DFT results

Randomly distributed substitutional Sn on Al sites in CuAl₂ (I4/mcm) (9% of Al sites, equivalent to 6.2 per 100 total lattice sites) was studied in PBEsol, where its typical nearest-neighbour Sn–Sn separation equals 3.85 angstrom, its typical interatomic distance from tin to the closest copper atom equals 2.64 angstrom, its typical interatomic distance from tin to the closest aluminum atom equals 2.77 angstrom, its typical nearest-neighbour Cu–Cu separation equals 2.44 angstrom, its typical interatomic distance from copper to the closest aluminum atom equals 2.54 angstrom and its typical nearest-neighbour Al–Al separation equals 2.72 angstrom.